Ir3Si4 (Pnma) by r2SCAN => average volume per atom 14.5 Å³/atom
zirconium beryllium boride ZrBeB (P6̄m2, #187) by r2SCAN => modulus of rigidity 162 GPa, Young's modulus (Y) 372 GPa
titanium niobium oxide TiNb₂O₃ (P4/mmm, #123) by r2SCAN => modulus of rigidity 149 GPa, Young's modulus (Y) 372 GPa
TiNbRu2 (Fm-3m), (331) surface by r2SCAN => workfunction 4.02 eV
AlGe₈Sb (Pmn2₁, #31) by r2SCAN+rVV10 => modulus of rigidity 48 GPa, Young's modulus (Y) 117 GPa
gallium monosulfide (GaS) (P3̄m1, #164) by TASK => theoretical offset of the lowest direct gap above the band gap from the TASK meta-GGA 0.12 eV
Bi2CrRhO6 (R3) by r2SCAN+U => bulk modulus B 144 GPa
tin monoarsenide (SnAs) (C2/m, #12) by r2SCAN+rVV10 => average volume per atom 27.9 Å³/atom
KB₁₈N₁₈(N₃) (Pm, #6) by r2SCAN+rVV10 => magnetic moment 0.00 Bohr magnetons per atom
galaxite (manganese(II) aluminate), temperature: 300 by r2SCAN+U (remark: without scattering by spins) => r2SCAN+U Boltzmann-transport lattice thermal conductivity κ_l along the highest-κ direction at 300 K 18.82 W/mK, average lattice thermal conductivity of the isotopically pure crystal at 300 K (BTE, r2SCAN+U) 18.84 W/mK, a-axis lattice thermal conductivity κ_lat at 300 K (r2SCAN+U, phonon BTE) 18.82 W/mK, b-axis lattice thermal conductivity κ_l at T = 300 K from Boltzmann transport theory at the r²SCAN+U level 18.82 W/mK, r²SCAN+U Boltzmann transport lattice thermal conductivity κ_lat along [001] at 300 K 18.82 W/mK
AuBSe₂ (Pna2₁, #33) by HSE06 => ε_inf 8.50, lowest zone-center optical phonon frequency 33 1/cm, maximum phonon frequency ω_max at Γ (with NAC) 641 1/cm
copper beryllium titanium selenide Cu₂BeTiSe₄ (P4̄2m, #111), temperature: 300 by Boltzmann equation in PET-MAD, on a structure that the potential relaxed and DFT didn't => mean phonon thermal conductivity κ_ph at 300 K from the Peierls-Boltzmann equation with a learned interatomic potential 5.81 W/mK, lattice contribution to the thermal conductivity at 300 K, maximum over all directions (Boltzmann transport, machine-learnt potential) 6.87 W/mK, smallest eigenvalue of κ_lat (ML potential, phonon BTE, T = 300 K) 5.28 W/mK, lattice thermal conductivity anisotropy ratio κ_max/κ_min at 300 K (BTE, machine-learned potential) 1.30, average lattice thermal conductivity without isotope scattering at 300 K from the Boltzmann transport equation with a machine-learned interatomic potential 5.95 W/mK, mean ratio of phonon linewidth to phonon frequency at 300 K from the Boltzmann equation with MLIP force constants 1.42 %
Rh4BeSi2 (Pnma) by r2SCAN => bulk modulus B 235 GPa
erbium tungsten boride ErWB₄ (Cmmm, #65) by HSE06 (remark: 4f levels left out) => theoretical band gap 0.00 eV
Ca3InO (Pm-3m), (210) surface by r2SCAN => E_surf 0.91 J/m^2
SrTiSiO5 (C2/c) by HSE06+D3 => theoretical band gap 4.67 eV
B₄As₃P (P4̄m2, #115) by HSE06 => theoretical minimum vertical gap between the valence and conduction bands 1.75 eV, theoretical band gap in the presence of spin-orbit coupling 1.56 eV, crystallographic density D_x 4.75 g cm⁻³, formation energy with respect to competing phases 30 meV per atom
RhSnSbO₆ (P4₂nm, #102) by r2SCAN => electronic dielectric permittivity ε_el (r2SCAN meta-GGA) 5.44
Na2Li2CaBi2 (R-3m) by HSE06+D3 => theoretical minimum vertical gap between the valence and conduction bands 1.27 eV, crystallographic density D_x 5.09 g cm⁻³
Sn₂SbTe₂ (R3m, #160) by HSE06 => theoretical band gap 0.33 eV
aluminum fluoride oxide (AlOF) (Pmn2₁, #31) by r2SCAN => electronic dielectric permittivity ε_el (r2SCAN meta-GGA) 2.53
ordered Ga₁.₅Al₀.₅O₃ (R3̄, #148) by r2SCAN => crystallographic density D_x 5.74 g cm⁻³, formation energy with respect to competing phases 56 meV per atom, atomisation energy per atom 5.25 eV/atom
thallium cobalt niobium oxide TlCo₄NbO₇ (P6₃mc, #186) by r2SCAN+U => largest atomic magnetic moment 2.47 μ_B, magnetisation μ_0M 0.00 T, E(lowest non-FM order) − E(FM) -46.6 meV per magnetic atom
yttrium nitride Y₄N₃ (I4̄3m, #217) by PBEsol => bulk modulus B 123 GPa
Mg₂TiGeO₆ (R3, #146) by r2SCAN => crystallographic density D_x 4.42 g cm⁻³, formation energy with respect to competing phases 30 meV per atom, atomisation energy per atom 5.67 eV/atom
sodium metaniobate (NaNbO₃) (R3̄c, #167) by r2SCANh => E_form -2.74 eV/atom [lab value: NaNbO3 (orthorhombic, Pbcm): formation enthalpy = -1287 kJ/mol (298 K)]
calcium lanthanum rhodium oxide CaLa₃Rh₄O₁₄ (R3̄m, #166) by r2SCAN (remark: the magnetic order is undecided) => largest atomic magnetic moment 0.66 μ_B, magnetisation μ_0M 0.21 T, absolute DOS spin polarization at E_F 99 %, E(lowest non-FM order) − E(FM) -1 meV per magnetic atom
ordered Mg₀.₅Zn₀.₅Sb₂ (P4₁, #76) by r2SCAN => theoretical band gap 1.05 eV
Ti3Ta2V4WO20 (Cmmm) by r2SCAN+U => modulus of rigidity 106 GPa, Young's modulus (Y) 275 GPa
lanthanum disilicide (LaSi₂) (P4₂/mmc, #131) by r2SCAN => crystallographic density D_x 4.95 g cm⁻³, formation energy with respect to competing phases 16 meV per atom, atomisation energy per atom 5.11 eV/atom, DOS(E_F) 0.48 per eV per atom [lab value: LaSi2 (tetragonal, ThSi2 type, I41/amd): density = 5 g/cm³]
LiCa₇Lu₂BiS₄F₁₆ (I4mm, #107) by r2SCAN+rVV10 => magnetic moment 0.00 Bohr magnetons per atom
tantalum molybdenum selenide Ta₄MoSe₁₀ (P3̄m1, #164) by r2SCAN+rVV10 => average volume per atom 21.9 Å³/atom